Simulation summary

Formula  Space group  Case  experiment  Functional  Remark  Theoretical electronic band gap [eV]
trigonal CaMg<sub>2</sub>AsSb(11-20) surface  P3m1  11.2 Å thick film  -  HSEsol  -  1.52
Cs2UBr6  Fm-3m  -  -  HSE06  doubtful: the run may have ended in a false, metastable or unconverged electronic or spin state  2.59
TiRh5Zn2  I4/mmm  (100) surface, 3.9 Å film  -  HSE12  -  0.00
hexagonal HfN(11-20) surface  P6<sub>3</sub>/mmc  4.7 Å thick film  bulk HfN (Fm-3m): band gap = 0 eV (a metal, no gap)  HSE06  -  0.00
PdSn  Pnma  (110) surface, 8.3 Å film  bulk PdSn (B31, Pnma): band gap = 0 eV (a metal, no gap)  r²SCAN+SOC  -  0.00
monoclinic MgIrO<sub>4</sub>(001) surface  P2<sub>1</sub>/c  10.0 Å thick film  -  r²SCAN  -  0.00
trigonal ordered PtSe<sub>1.5</sub>S<sub>0.5</sub>  P-3m1  -  -  rev-vdW-DF2  -  0.00
cubic MgLa<sub>2</sub>Al(110) surface  Fm-3m  5.4 Å thick film  -  HSE06  -  0.00
rhombohedral La<sub>2</sub>CoRhO<sub>6</sub>(11-20) surface  R-3  11.2 Å thick film  -  r²SCAN+rVV10  -  0.17
tetragonal Sc<sub>2</sub>ZrZn(110) surface  P4/mmm  6.8 Å thick film  -  PBEsol  -  0.00
cubic BaSnO<sub>3</sub>  -  -  band gap = 3.1 eV (perovskite)  LDA  -  0.71
tetragonal Mg<sub>3</sub>Zn<sub>2</sub>Sn(110) surface  P4/mmm  4.7 Å thick film  -  r²SCAN  -  0.00
monoclinic In<sub>5</sub>GaP<sub>2</sub>Sb<sub>4</sub>  Cm  -  -  HSE06  -  0.17
Pd4Ag3Ga  I4/mmm  (100) surface, 6.2 Å film  -  r²SCAN  -  0.00
cubic AgAu<sub>3</sub>Sn<sub>4</sub>Sb<sub>4</sub>  P-43m  -  -  HSE06  -  0.00
rhombohedral B<sub>2</sub>PSb(11-20) surface  R3m  6.9 Å thick film  -  HSE06  -  1.00